{"compound": "cubic TiN (titanium nitride)", "space_group": "Fm-3m, no. 225", "system": "mode I cleavage on (311), interlayer spacing 0.64 Å at the cut, N termination on one face and Ti on the other", "method": "r2SCAN+rVV10 on r2SCAN geometries", "remark": "not checked against measurements; r2SCAN probably overstates the clean faces' magnetism", "ideal work of separation to form two surfaces relaxed with (1×1) periodicity [J/m2]": 5.95, "unrelaxed work of separation (both surfaces combined) [J/m2]": 7.48, "ideal cleavage strength (rigid separation, estimated at the opening where the r2SCAN stress peaks) [GPa]": 46.5}
{"compound": "H-transfer step from adsorbed CH3CHO to the Cu(111) surface, CH3CHO* → CH2CHO* + H*", "method": "harmonic transition-state theory on rev-vdW-DF2", "remark": "this method missed its lab check on barriers", "log10 of the rate constant of the forward reaction in s⁻¹ at 200 °C": 2.9, "log10 of the rate constant of the forward reaction in s⁻¹ at 300 °C": 4.4, "log10 of the rate constant of the forward reaction in s⁻¹ at 400 °C": 5.4, "base-10 logarithm of the per-site reverse rate constant in s⁻¹ at 300 °C and unit coverages": 6.7, "log₁₀ of the surface reaction probability per collision from the gas phase at 300 °C": -8.6}
{"compound": "initially bare amorphous InGaZnO4, after replacing 7.7 O per nm² by 2 F each", "system": "reaction O(surface) + 2 HF(g) → 2 F(surface) + H2O(g), 1.16 nm² cell", "method": "HSE06//r2SCAN+rVV10", "remark": "not checked against measurements; a rebuilt layer, which a real surface needn't reach; one patch of a glass that a learned potential made", "cumulative average reaction energy up to this coverage, starting from zero [eV]": -1.51, "coverage-averaged reaction energy, 6.0 nm⁻² → this coverage [eV]": -1.26}
{"compound": "isolated F⁰–Ca⁰ atom pair", "system": "lowest electronic state found, classical scattering, repulsive part of the potential, vs. center-of-mass energy", "method": "scalar-relativistic r2SCAN", "remark": "not checked against measurements", "MTCS at 100 eV [Å²]": 2.21, "MTCS at 300 eV [Å²]": 1.28, "MTCS at 1000 eV [Å²]": 0.606, "MTCS at 3000 eV [Å²]": 0.243}
{"compound": "a single W adatom on W(110) with Cu in a quarter of its top layer", "method": "r2SCAN+rVV10", "remark": "the added element's arrangement is assumed", "d(ad–Cu), shortest, most stable site [Å]": 2.41, "height above the topmost atom of the clean surface at the most stable adsorption site [Å]": 1.58, "Bader charge at the preferred adsorption site [e]": -0.13, "adatom local spin magnetic moment, magnitude, by Hirshfeld analysis at the energetically most favourable site [μ_B]": 0.00}
{"compound": "molecular N2 interstitial defect in a-Ga2O3", "system": "mean over positions adjacent to cavities, electron chemical potential at the CBM, measured from N2 gas", "method": "DFT-r2SCAN", "remark": "a learned potential made the glass; not checked against measurements; without dispersion", "defect formation energy, q = 0 [eV]": 0.80}
{"compound": "isolated slab with 6 metal-atom layers built from bulk ferroelectric Pca21 ZrO2 in the (001) orientation", "system": "P_s along c, 1 × (NH2⁻ on the + face, H⁺ on the − face) adsorbed per cell of area 27 Å²", "method": "r2SCAN+rVV10", "remark": "not checked against measurements; sensitive to the arrangement of H; the k-mesh can miss a band edge", "E_vac − E_CBM(bulk) at the positive polar face [eV]": 1.10, "E_ea relative to the bulk conduction-band edge (negatively polarised face) [eV]": 2.44}
{"compound": "ZB indium phosphide", "system": "(V_P + V_In) complex, charge -1, spin 1/2, about C3v symmetry, nucleus: P with 4 In at 2.53 to 2.58 Å, 2.53 Å from the atom with the most spin, mean of 3 alike", "method": "r2SCAN on HSE06 geometries", "remark": "this charge is never the stable one; the isotropic part lacks core polarization", "isotropic component of the phosphorus-31 hyperfine tensor [MHz]": 35.5, "³¹P anisotropic hyperfine coupling constant b (A∥ = a + 2b) [MHz]": 10.8}
{"compound": "clean AlN(10-10)", "system": "C atom (in C3H7O; bonded to 3 H and C; C-C 1.54 Å) of reacted iPrOH (split into C3H7O (on Al) and H (on N)), surface coverage 1.08 nm⁻²", "method": "r2SCAN+rVV10", "remark": "other products may be lower", "d_min(C–H) [Å]": 1.09, "longest C-H bond distance [Å]": 1.11, "z coordinate relative to the highest non-hydrogen atom of the slab without adsorbate [Å]": 2.4}
{"compound": "α-quartz silica", "system": "Zn_i migration, path: the lowest for long-range travel along one line, charge +2", "method": "DFT-r2SCAN", "remark": "not checked against measurements", "migration energy barrier [eV]": 0.07, "volume of migration, defined as +∂E_m/∂p [Å^3]": -2.1, "biaxial strain sensitivity of the activation energy for migration, (001) plane, tension positive [meV/%]": -1, "minimum strain derivative of the migration barrier over orientations, uniaxial stress along [100] (tensile strain positive) [meV/%]": -15, "(∂E_m/∂ε)_max over orientations, uniaxial stress along [100], tension positive [meV/%]": 30}
{"compound": "B2H6 adsorption complex on clean Mo(110)", "system": "coverage 0.89 per nm², reacted: split into B2H5 (on Mo) and H (on Mo), 2 B-H bonds opened", "method": "r2SCAN+rVV10", "adsorption energy contribution from nonlocal vdW correlation [eV]": -0.36}
{"compound": "the reaction Ta(NH2)F5* → Ta(HF)(NH)F4* on N-terminated ε-TaN(10-11)", "method": "r2SCAN+rVV10//rev-vdW-DF2", "remark": "this method puts whole depositions too far uphill; a bond is so stretched that an adsorbate may be little more than its pieces", "ΔE of reaction with adsorbates at infinite separation [eV]": 0.75}
{"compound": "a-InGaO (In:Ga = 3:1)", "system": "O atom (bonded to 4 In; 2.55 Å from the defect) at interstitial H (charge -1; as a hydroxyl; nearest metals In at 2.6 Å, Ga at 2.6 Å, In at 2.8 Å, In at 2.8 Å and In at 3.1 Å)", "method": "LAK on r2SCAN geometries", "remark": "such values missed their lab check; a learned potential made the glass; it may ionize in a larger cell; metals trap two of the electrons, and in HSE06 such forms are almost never as stable as charge +1; includes a lasting rearrangement of the glass", "C_Q(¹⁷O) [MHz]": 2.21}
{"compound": "amorphous LaAlO3", "system": "reaction La-O + NH3 → La-NH2 + H-O of one molecule with one La-O bond, at one 2.45 Å bond picked as typical, with the attacked La bonded to 6 O, and the leaving O to 1 Al and 3 La at angles of 99°, 112° and 121° to the bond", "method": "transition-state theory on r2SCAN+rVV10", "remark": "not checked against measurements; a learned potential made the glass; other bonds change too; the search is unsure in glasses with a metal; the attacked bond doesn't fully break; a higher saddle may lie on the way; no tunnelling or back reaction", "log₁₀ k (k in s⁻¹, from the reactant complex, 400 °C)": 12.1, "log10 of the number of reactions per bond per second at 400 °C when equilibrated with the gas at 1 bar": -10.2, "log₁₀ k (k in s⁻¹, from the reactant complex, 900 °C)": 12.5, "log10 of the number of reactions per bond per second at 900 °C when equilibrated with the gas at 1 bar": -4.0}
{"compound": "an O vacancy in amorphous In-Zn oxide (In:Zn = 2:1)", "system": "mean over sites, Fermi level at the conduction band minimum, against ½O2", "method": "HISS", "remark": "a learned potential made the glass; not checked against measurements", "defect formation energy, q = +2 [eV]": 3.02}
{"compound": "tetragonal GeSi3", "space_group": "P-4m2, no. 115", "system": "Sr_Ge, ordered alloy", "method": "DD-RSH-CAM", "distance between Sr and its nearest neighbor Si in the +1 charge state [Å]": 2.91, "distance of the Sr atom from the lattice site, charge +1 [Å]": 1.13, "distance between Sr and its nearest neighbor Si in the 0 charge state [Å]": 2.96, "distance of the Sr atom from the lattice site, charge 0 [Å]": 1.11, "distance between Sr and its nearest neighbor Si in the -1 charge state [Å]": 3.01, "distance of the Sr atom from the lattice site, charge -1 [Å]": 1.10}